Computed values

According to DFT-r2SCAN, K2NiF4-type rubidium tetrafluorozincate (No. 139) has a shortest Zn–F distance of 2.01 Å and a shortest Rb–F distance of 2.83 Å.
At the r2SCAN+rVV10 level, C₂₆H₂₄N₂O₆ (No. 2) shows a shortest H–O distance of 1.00 Å, a shortest C–H distance of 1.08 Å, a shortest O–N distance of 1.31 Å, a shortest C–N distance of 1.34 Å, a shortest C–O distance of 1.35 Å and a C–C nearest-neighbor distance of 1.37 Å.
At the DFT-r2SCAN level, Al1 Be2 Li1 Se4 (No. 121) shows a shortest Be–Se distance of 2.27 Å, a shortest Al–Se distance of 2.39 Å and a shortest Li–Se distance of 2.44 Å.
According to DFT-r2SCAN, Ir2 Mg1 Si2 (No. 129) has a shortest Ir–Si distance of 2.37 Å and a shortest Mg–Si distance of 3.00 Å.
At the DFT-r2SCAN level, Ru4 Sc5 Y1 (No. 123) shows a shortest Sc–Ru distance of 2.69 Å and an Y–Y nearest-neighbor distance of 3.23 Å.
According to r2SCAN+rVV10, Cs3 Np1 Te6 Y2 (No. 12) has a shortest Y–Te distance of 3.11 Å, a shortest Np–Te distance of 3.17 Å and a shortest Cs–Te distance of 3.75 Å.
At the r2SCAN+rVV10 level, NiMn2Te3 (P21/m) shows a shortest Ni–Te distance of 2.53 Å, a shortest Mn–Te distance of 2.67 Å and a shortest Ni–Mn distance of 2.67 Å.
At the DFT-r2SCAN level, As4 Ni7 Zr3 (No. 12) shows a shortest Ni–As distance of 2.34 Å, a shortest Zr–Ni distance of 2.68 Å and a shortest Zr–As distance of 2.75 Å.
According to DFT-r2SCAN, Ca1 In6 Sc1 (No. 123) has an In–In nearest-neighbor distance of 3.18 Å, a shortest Sc–In distance of 3.18 Å and a shortest Ca–In distance of 3.25 Å.
At the DFT-r2SCAN level, Pu2Mo3Si4 (P21/c) shows a Si–Si nearest-neighbor distance of 2.52 Å, a shortest Mo–Si distance of 2.53 Å and a shortest Pu–Si distance of 2.82 Å.
At the r2SCAN+rVV10 level, GeS (P3m1) shows a shortest Ge–S distance of 2.41 Å.
According to DFT-r2SCAN, gamma-copper molybdate has a shortest Mo–O distance of 1.70 Å and a shortest Cu–O distance of 1.90 Å.